At the HSE level, tetragonal InTaNi2 [P4/mmm, #123] shows a bulk modulus of 159 GPa. According to GGA-PBEsol, cubic BaLaPt4 [F-43m, #216] has a bulk modulus of 150 GPa. According to r²SCAN, monoclinic Y4SnAsS2 [P2/m, #10] (lattice fixed to that of Y4SnSbS2) has a bulk modulus of 61 GPa. At the GGA-PBEsol level, tetragonal Ta7Fe [I4/mmm, #139] shows a bulk modulus of 215 GPa. At the rVV10 level, tetragonal Ti2SiBiTe2 [P-4m2, #115] shows a bulk modulus of 77 GPa. According to r²SCAN, tetragonal PtCd3 [I4/mmm, #139] has a bulk modulus of 110 GPa. At the HSE level, tetragonal TaCu4Al3 [P4/mmm, #123] shows a bulk modulus of 140 GPa. At the GGA-PBEsol level, tetragonal MnNi2Al3 [P4/mmm, #123] shows a bulk modulus of 163 GPa. According to PET-OMat-S (machine-learned potential), hexagonal La3CoGa5 [P-62m, #189] has a bulk modulus of 63 GPa. According to HSE, Ni2PdCuIn2 [P-6m2] has a bulk modulus of 131 GPa. At the GGA-PBEsol level, rhombohedral CdHg3S3Te [R3m, #160] shows a bulk modulus of 54 GPa. According to r²SCAN, tetragonal Ti5W4Ir [P4/mmm, #123] has a bulk modulus of 210 GPa. At the HSE level, gamma-titanium aluminide shows a bulk modulus of 122 GPa. Experimentally, TiAl (γ, P4/mmm) has a bulk modulus of 111 GPa. According to GGA-PBEsol, monoclinic ordered ReSi0.5Ge0.5 [P21, #4] has a bulk modulus of 250 GPa. At the MACE-MPA-0 (machine-learned potential) level, tetragonal CaYPd5AsP [P4mm, #99] shows a bulk modulus of 104 GPa. According to r²SCAN, strontium carbide-II [C2/c, #15] has a bulk modulus of 48 GPa.